| formula | case | functional | remark | isotropic hyperfine parameter a for ²⁷Al [MHz] | ²⁷Al anisotropic hyperfine constant b (A∥ = a + 2b) [MHz] |
|---|---|---|---|---|---|
| AlN | defect pair of the N vacancy and Ga on the Al site, charge 0, spin 1/2, about C1 symmetry, nucleus: Al with 3 N at 1.88 to 1.91 Å, 3.09 Å from the atom with the most spin | DD-PBE0 on HSE06 geometries | the isotropic part lacks core polarization | 113 | 9.05 |
| α-Al$_2$O$_3$ | Ta on the Al site, charge -1, spin 3/2, about C3 symmetry, nucleus: Al with 6 O at 1.87 to 1.99 Å, 2.69 Å from the atom with the most spin | DD-PBE0 on HSE06 geometries | the isotropic part lacks core polarization | -3.08 | 1.10 |